Compound, Symmetry, Case, measured, Functional, Remark, Result
L12 Pt3Ti, No. 221, -3% axial strain in the [110] direction, -, PBEsol, doubtful: two programs disagree under PBEsol, refractive index at 589 nm 5.005
Co3Cu3Al2, Amm2, -0.75% biaxial strain in the (001) plane, -, PBEsol, -, longest Al–neighbour distance in the first coordination sphere 2.575 angstrom; relative change in the (001) interplanar spacing 0.723 %
IrNdP, No. 109, -, -, MS-B86bl, -, theoretical VBM–CBM gap 0.00 eV
Ag4AuSc5, No. 123, -, -, r²SCAN, -, ΔH_f -0.40 eV/atom
NiScLiSi, No. 216, -, -, MACE-MPA-0 (machine-learned potential), -, ΔH_f -0.62 eV/atom
Bi2Te3, No. 12, -, "Bi2Te3 (tetradymite, R-3m): electron mass 0.58 m_e (density-of-states)", rev-vdW-DF2, doubtful: it relaxed to a cell whose proportions differ from the given one's by over 8%, electron effective mass m* 0.10 mₑ
MoSrS4, No. 141, -, -, vdW-DF-cx, -, electron effective mass m* 0.55 mₑ
In2Ir2Rh4BC, No. 139, -, -, PBEsol, -, bulk elastic modulus 243 GPa
Cu2MnHfS4, I-42m, -, -, PBEsol, -, magnetization M 0.00 μB per atom
ZnLu2Si2, No. 71, -, -, r2SCAN+SOC, doubtful: it includes the strain energy of another functional's geometry, ΔH_f -0.65 eV/atom
BiBr3, No. 14, -0.5% axial strain in the [010] direction, -, vdW-DF2, doubtful, hole effective mass (harmonic mean over directions) 1.666 mₑ
ordered Sn0.4Ge0.6Se0.4Te0.6, No. 44, +1.5% axial strain in the [001] direction, -, r2SCANh, -, theoretical minimum direct energy gap 0.471 eV
Ge3Sn4, No. 161, -, -, PBEsol, -, atomic volume 24.9 Å3/atom
Pd6Cu2Zn, Fmmm, -, -, r²SCAN, -, density of states within about 0.2 eV of the Fermi energy 0.710 states/eV per atom; VRH shear modulus G 53.12 GPa; Young's modulus (Voigt–Reuss–Hill average) 144.6 GPa; Poisson's ratio from the Hill-averaged bulk and shear moduli 0.361; isotropic aggregate V_P 4.720 km s⁻¹; transverse sound velocity v_t of the polycrystalline aggregate 2.198 km s⁻¹
Cu3CS4, No. 121, +0.5% axial strain in the [001] direction, -, PET-MAD-S 1.6 (machine-learned potential), -, elastic strain energy 0.096 meV/atom; uniaxial stress (tension positive) 0.400 GPa
Pt8Al, I4/mmm, -2% uniaxial strain along [001], -, SevenNet-0 (machine-learned potential), -, atomic volume 15.5 Å3/atom
VSn2Al3Ca3O14, No. 150, -, -, optB88-vdW, -, theoretical minimum direct energy gap 1.837 eV
Sn2SSe3, C2/m, C2/m order with 39% unlike pairs, -, r2SCAN+D3(BJ)-ATM, -, ΔH_f -0.36 eV/atom
Y5ScNi2Zn4, C2/m, +2% biaxial strain in the (001) plane, -, r2SCAN+rVV10+SOC, -, density of states within about 0.4 eV of the Fermi energy 0.649 states/eV per atom
In4Au3AgO8, No. 166, -, -, LDA, doubtful: the gap is so narrow that the bands may be crossed or inverted, theoretical VBM–CBM gap 0.12 eV
Al3Ti4, No. 191, "under uniaxial strain of +2% in the [11-20] direction, other dimensions fixed", -, SevenNet-0 (machine-learned potential), -, elastic strain energy 2.982 meV/atom; uniaxial stress (tension positive) 2.819 GPa
Hf3C2N, No. 164, -, -, optPBE-vdW, -, density of states within about 0.2 eV of the Fermi energy 0.162 states/eV per atom
ordered PbMg3Se2Te1.5S0.5, No. 42, -, -, PBEsol, -, electron effective mass m* 0.33 mₑ
ordered Mg0.5Cd0.5Se, No. 38, (100) in-plane biaxial strain of -0.5%, -, HSE06, -, theoretical VBM–CBM gap 2.37 eV
WCo4Pd4, Cm, -, -, r²SCAN, -, atomic volume 13.3 Å3/atom
GaCu2Ti, No. 225, -, -, PBEsol, -, c44 101.6 GPa; Poisson's ratio from the Hill-averaged bulk and shear moduli 0.351
MnFe2PdPt2, P4mm, on the lattice of MnFe2PdNi2, -, PBEsol, -, c13 280.9 GPa; c33 508.6 GPa; c44 204.8 GPa; maximum local spin moment 2.680 Bohr magnetons; Poisson's ratio from the Hill-averaged bulk and shear moduli 0.299; isotropic aggregate V_P 5.997 km s⁻¹
FeV3, No. 223, -, -, r²SCAN, -, atomic volume 12.3 Å3/atom
AgAu5P, No. 123, -, -, PET-OMat-S (machine-learned potential), -, VRH shear modulus G 15.82 GPa; Young's modulus (Voigt–Reuss–Hill average) 45.31 GPa; c11 128.7 GPa; c12 101.3 GPa; c13 101.2 GPa; c33 136.5 GPa
ordered Hg0.5Zn0.5S0.5Se0.5, No. 160, (0001) in-plane biaxial strain of -3%, -, LDA, without LO-TO splitting, highest optical phonon frequency at Γ 292 cm⁻¹
Mn2NiO8, P-3, spins 120° spiral, -, HSE06, -, theoretical VBM–CBM gap 2.03 eV
SnCuAu2, No. 225, at a pressure of 2 GPa, -, r²SCAN, -, lowest Γ-point phonon frequency excluding acoustic modes (imaginary reported as negative) 79.60 cm⁻¹